{"formula": "hydrogen-terminated germanium (111) with one hydrogen atom on every surface atom", "case": "gain peak (mostly the antisymmetric C-H stretch of CH3 bonded to Si) in the infrared difference spectrum (after less before, reacting groups only, field normal to the surface, 20 cm-1 line width) of the step Ge-H* + SiMe3(NMe2) → Ge-SiMe3* + HNMe2, A_cell = 1.2 nm²", "xc": "r²SCAN+rVV10", "remark": "not checked against measurements; the product may have lower forms", "IR intensity increase ΔI per cell, as one line of the same peak height [km/mol]": 15}
{"formula": "NH₂NH on the Rh(111) surface at a hexafluoroacetylacetonate precoverage of 1.3 nm⁻²", "case": "1.57 nm² cell, hfac: hexafluoroacetylacetonate", "xc": "RPBE//rev-vdW-DF2", "remark": "the same calculation in rev-vdW-DF2 missed its lab check on clean surfaces; the clean surface's cell may differ in width", "weakening of adsorption relative to the clean surface (positive if weaker) [eV]": -0.35}
{"formula": "monoclinic ZrO₂ of space group P21/c doped with La (3.12% of cation sites) and Sc (3.12% of cation sites), compensated by vacancies on 1.56% of O sites", "case": "unstressed, disorder represented by a single Zr₃₀LaScO₆₃ quasirandom cell", "xc": "r²SCAN+rVV10", "monoclinic angle [deg]": 98.9, "volume per cation [Å3]": 35.26}
{"formula": "the gas-phase ligand exchange MoH3Cl + SiH4 → MoH4 + SiH3Cl", "xc": "ωB97M-V//ωB97X-D3(BJ)", "remark": "not checked against measurements", "reaction enthalpy ΔH_r (298 K) [kJ mol⁻¹]": 70.2, "reaction free energy ΔG at 100 °C and 1 bar [kJ mol⁻¹]": 71.2, "reaction free energy ΔG at 200 °C and 1 bar [kJ mol⁻¹]": 71.5, "reaction free energy ΔG at 300 °C and 1 bar [kJ mol⁻¹]": 71.8, "reaction free energy ΔG at 400 °C and 1 bar [kJ mol⁻¹]": 72.1}
{"formula": "AlN (aluminum nitride)", "sg": "P6₃mc, hexagonal", "case": "ordered alloy with Bi substituting for 1 of 8 N atoms, WZ structure, P3m1 Al₈N₇Bi cell, charge state q = 0, tension ∥ [0001], other σ_ij = 0", "xc": "RPBE", "σ_true (tension, ε = 1%) [GPa]": 2.81, "σ_true (tension, ε = 2.5%) [GPa]": 6.81, "σ_true (tension, ε = 5%) [GPa]": 12.6, "σ_true (tension, ε = 6.2%) [GPa]": 14.8, "σ_true (tension, ε = 7.5%) [GPa]": 16.5, "σ_true (tension, ε = 8.8%) [GPa]": 17.0}
{"formula": "cleavage of the Mo–O bond by aqueous OH⁻ in the MoO₂(OH)-OMoO₂OH cluster model of MoO₃", "case": "with 3 extra water molecules treated explicitly, 1 mol L⁻¹ etchant, via hydrolysis", "xc": "B3LYP-D4/C-PCM", "remark": "this method missed its lab check; the metal has fewer neighbors than in many solids, so may react far more easily than its film; the metal may hold too few waters; ωB97M-V's barriers on metals are below measured ones; forms with a further bridge, which can be much lower, were left out", "free energy rise between the two structures that determine the ωB97M-V barrier (25 °C) [kJ mol⁻¹]": 24.9}
{"formula": "rutile titania", "case": "tungsten on the titanium site (W_Ti), charge 0, spin 1, about Cs symmetry, nucleus: O with 3 Ti at 1.88 to 2.03 Å, 2.03 Å from the atom with the most spin", "xc": "r²SCAN on HSE06 geometries", "¹⁷O nuclear quadrupole coupling e²Qq/h [MHz]": 1.20, "integrated spin magnetization in the atom's Voronoi volume [electrons]": 0.010}
{"formula": "carbon substituting for oxygen together with added hydrogen near the amorphous Al₂O₃/amorphous InGaZn₄O₇ interface", "case": "0.3 Å deep in a-Al₂O₃, measured from interface 1", "xc": "TASK", "remark": "one site in one model; a metastable level in HSE06; the passivant doesn't stay bonded at the defect; includes a wider rearrangement of the stack; the same calculation in HSE06 missed its lab check", "thermodynamic transition level ε(+5/+4) relative to the valence band maximum of amorphous InGaZn₄O₇ [eV]": 1.41}